DFT results

Sn_Ga-H complex near the a-SiO2/a-InGaZnO4 interface, 6.3 Å into the a-InGaZnO4 from interface 1 | HSE (remark: one site in one model; shallow levels aren't counted) | equilibrium charge state over the entire bandgap of amorphous InGaZnO4: 2 e
Zn-on-Al substitutional defect near the amorphous Al2O3/amorphous InGaZnO4 heterointerface, a-Al2O3 side, 1.6 Å from interface 1, site with 4 O nearest neighbors | HISS (remark: one site in one model; shallow levels aren't counted) | equilibrium charge state over the entire bandgap of amorphous InGaZnO4: -1 e